## Ti2Rh (space group I4/mmm, #139), -3% [001] uniaxial strain, lateral dimensions fixed
HSE06 hybrid DFT results
lowest Γ-point phonon frequency excluding acoustic modes (imaginary reported as negative): 189.5 cm^-1

## chalcopyrite zinc germanium arsenide (space group I-42d, #122)
DFT-LDA results
lowest Γ-point phonon frequency excluding acoustic modes (imaginary reported as negative): 67.21 cm^-1

## AlB2-type HfB2 (space group P6/mmm), +2% uniaxial strain along [1-100], other dimensions held
PET-OMAD-S (machine-learned potential) results
lowest Γ-point phonon frequency excluding acoustic modes (imaginary reported as negative): 400.7 cm^-1

## BaZnTe2O7 (space group Ama2, #40), -1% biaxial strain parallel to (001)
HSE06 hybrid DFT results
lowest Γ-point phonon frequency excluding acoustic modes (imaginary reported as negative): 58.68 cm^-1